DFT results

baddeleyite (zirconia), O-site C (CO), lowest-energy configuration for each charge state by r²SCAN (remark: the supercell may bias an open shell's anisotropy; not checked against measurements) -> change in formation energy per unit tensile biaxial strain in the (001) plane for charge state +3 with the Fermi level at the valence band maximum -40 meV/%, strain derivative of the defect formation energy under uniaxial tension along [100], charge state +3, Fermi level at the VBM 70 meV/%
α-quartz silica, O-site N (NO), lowest-energy configuration for each charge state by r²SCAN (remark: the supercell may bias an open shell's anisotropy; not checked against measurements) -> change in formation energy per unit tensile biaxial strain in the (001) plane for charge state +1 with the Fermi level at the valence band maximum -7 meV/%, strain derivative of the defect formation energy for uniaxial stress along [100] (tensile strain positive), charge state +1, EF at the VBM, minimum over defect orientations -16 meV/%, maximum strain derivative of the defect formation energy over orientations, uniaxial tension along [100], charge state +1, Fermi level at the VBM 7 meV/%
beta-Ga2O3 [C2/m], Zn on Ga's site, in its lowest form at each charge by HSE06 (remark: the supercell may bias an open shell's anisotropy; not checked against measurements) -> biaxial strain coefficient of the formation energy, (001) plane, tensile strain positive, charge state q = 0 -55 meV/%, strain derivative of the defect formation energy under uniaxial tension along [100], charge state 0 -5 meV/%
alpha-alumina [R3̄c, rhombohedral], Al-site Zn (ZnAl), lowest-energy configuration for each charge state by HSE06 (remark: the supercell may bias an open shell's anisotropy; not checked against measurements) -> change in formation energy per unit tensile biaxial strain in the (001) plane for charge state +1 with the Fermi level at the valence band maximum -38 meV/%, strain derivative of the defect formation energy under uniaxial tension along [100], charge state +1, Fermi level at the VBM -13 meV/%